Simulation summary

We ran GGA-PBEsol on randomly distributed substitutional Mo on Rh sites in Rh (metallic rhodium) in Fm-3m, no. 225 (defect-to-lattice-site ratio 12.0:100) and found that its root-mean-square displacement of atoms from their ideal lattice positions is 0.04 Å and its peak principal strain w.r.t. the perfect crystal of equal volume, any cell, error up to 2 percentage points is 0.1 %.
When randomly distributed substitutional F on Co sites in CoSi2 (cobalt disilicide) in Fm-3m, no. 225 (17% of Co sites, equivalent to 5.8 per 100 total lattice sites) is calculated with GGA-PBEsol (remark: many defects may have changed form on relaxing; not fully relaxed), the root-mean-square displacement of atoms from their ideal lattice positions is 0.31 Å and the peak principal strain w.r.t. the perfect crystal of equal volume, any cell, error up to 2 percentage points is 0.8 %.